Compound & Space group & Case & lab value & Method & Remark & Result \\
\hline
tetragonal Ba$_{24}$O$_{40}$PSi$_{7}$(110) surface & I-4m2, no. 119 & - & - & r2SCAN & - & surface energy 0.7 J/m2 \\
Cu2CdGeTe3Se & Cm & (010) surface & - & r²SCAN+rVV10 & - & surface energy 0.5 J/m2 \\
spinel Y2CdS4 & Fd-3m & - & density 3.94 g/cm³ (spinel, calculated from X-ray cell) & r²SCAN+rVV10 & - & density 3.95 g/cm³; energy above competing phases 6 meV/atom; cohesive energy 5.14 eV/atom \\
monoclinic CaO$_{4}$Sr & C2, no. 5 & - & - & DD-r²SCANH with spin-orbit coupling & - & computed band gap 7.0 eV \\
Pr2SeS2 & P-3m1 & - & - & r²SCAN+rVV10 & - & density 5.19 g/cm³; energy above competing phases 48 meV/atom \\
Fe5Pt & Cmmm & - & - & r2SCAN & - & elongation of the equilibrium shape 1.01; flatness of the equilibrium shape 1.01; mean surface energy of the equilibrium shape 2.414 J/m²; formation energy of a 5 nm particle 0.073 eV per atom; sphericity of the equilibrium shape 0.97 \\
tetragonal Al$_{2}$AsSb & P-4m2, no. 115 & - & - & G0W0 from r²SCAN & - & computed band gap by G0W0 1.62 eV \\
monoclinic Ti$_{2}$SnO$_{5}$ (titanium tin oxide) & P2$_{1}$/m, no. 11 & - & - & G0W0 with spin-orbit coupling & - & computed band gap 3.3 eV \\
SrZn3Ga & I-4m2 & (103) surface & - & r2SCAN & - & surface energy 0.9 J/m2 \\
rhombohedral Cu$_{3}$InO$_{6}$ (copper indium oxide) & R-3, no. 148 & neutral missing O atom (VO), O-rich chemical potentials & - & r2SCAN & - & formation energy -0.4 eV \\
tetragonal Ni-Pt-Ga compound Ni$_{4}$Pt$_{4}$Ga(100) surface & I4/mmm, no. 139 & - & - & r2SCAN & - & surface energy 2.0 J/m2 \\
orthorhombic Hf-Ga-Al compound Hf$_{2}$Ga$_{3}$Al & Cmmm, no. 65 & neutral missing Hf atom (VHf) & - & r2SCAN & - & change of the net moment by a vacancy 0.00 μB \\
β-NaFeO2-type magnesium tin nitride & - & - & - & r²SCANh & - & formation energy -0.5 eV/atom \\
monoclinic strontium monoaluminate & - & H interstitial (H$_{\mathrm{i}}$) & - & r²SCAN, against HSE06's band edges & - & defect's donor level, below the conduction-band bottom 1.88 eV; defect's acceptor level, above the valence-band top 4.07 eV; defect's deepest level, from the nearer band edge 1.88 eV; formation energy of interstitial H⁺ at the valence-band top, from H2 gas -1.93 eV \\
rhombohedral K$_{3}$SmBr$_{6}$ (potassium samarium bromide) & R3, no. 146 & - & - & r²SCAN+rVV10 & 4f moments left out & net magnetic moment 0.0 μB/atom \\
AgCdInS3 & C2221 & - & - & r²SCAN+rVV10 & - & volume 24 Å³/atom \\
KGdCuO3 & C2/m & (001) surface & - & r2SCAN & - & adsorption energy of H2O by r2SCAN -1.20 eV \\
eta-Fe$_{3}$NNb$_{3}$ & Fd-3m, no. 227 & - & - & r2SCAN & - & formation energy -0.5 eV/atom \\
rhombohedral B$_{144}$Mg$_{15}$N$_{16}$Sn & R3m, no. 160 & gap: HSE06, wavelength: 589, thickness: 500 & - & an independent-particle absorption spectrum (r²SCAN, shifted to HSE06's gap) & - & computed height of the onset of absorption above the band gap 0.42 eV; refractive index at 589 nm 2.90; birefringence at 589 nm 0.014 \\
orthorhombic yttrium orthoscandate & Ibca, no. 73 & - & - & an optimally tuned hybrid (PBE-based) & - & tuned share of exact exchange at short range 26.4 %; spread of the Wannier function that it's tuned on 1.16 Å² \\
Mn4Rh2As3 & Amm2 & - & - & r2SCAN & - & shear modulus 46 GPa; Young's modulus 122 GPa \\
trigonal ZrNb$_{2}$C$_{3}$ (zirconium niobium carbide) & P-3m1, no. 164 & - & - & r2SCAN & - & resistivity at 300 K of a square wire 8 nm wide in r2SCAN 42.2 μΩ cm \\
orthorhombic BiMg$_{2}$VO$_{6}$ (bismuth magnesium vanadium oxide) & Cmcm, no. 63 & - & - & r²SCANh & - & volume 13 Å³/atom \\
orthorhombic SrAu$_{2}$SnS$_{4}$ (strontium gold tin sulfide) & C222$_{1}$, no. 20 & (010)-oriented surface & - & r2SCAN & - & surface energy 0.3 J/m2 \\
hexagonal Pt-In compound PtIn & P6$_{3}$/mmc, no. 194 & neutral missing Pt atom (VPt) & - & r²SCAN with the RPA's correction & - & energy of a vacancy of Pt with the RPA's correction 1.70 eV \\
monoclinic KAuI$_{3}$ (potassium gold iodide) & P2$_{1}$/c, no. 14 & - & - & HSE06 & - & computed band gap 0.8 eV \\
Ti2NbBi & P4/mmm & - & - & PBEsol & - & formation energy -0.2 eV/atom \\
K2CaPbO4 & P2/m & - & - & r²SCAN+rVV10 & - & shear modulus 47 GPa; Young's modulus 119 GPa \\
LaPdSn2 & Cmcm & - & - & r2SCAN & - & formation energy -0.8 eV/atom \\
hexagonal CaRh$_{6}$Sb$_{3}$Si & P-6m2, no. 187 & - & - & r2SCAN & - & net magnetic moment 0.0 μB/atom \\
orthorhombic Ti-Ga-Al compound Ti$_{2}$Ga$_{3}$Al(131) surface & Cmmm, no. 65 & - & - & r2SCAN & - & adsorption energy of F by r2SCAN -1.733 eV \\
rhombohedral Hf$_{3}$TiC$_{4}$ (hafnium titanium carbide) & R-3m, no. 166 & - & - & r2SCAN & - & bulk modulus 246 GPa \\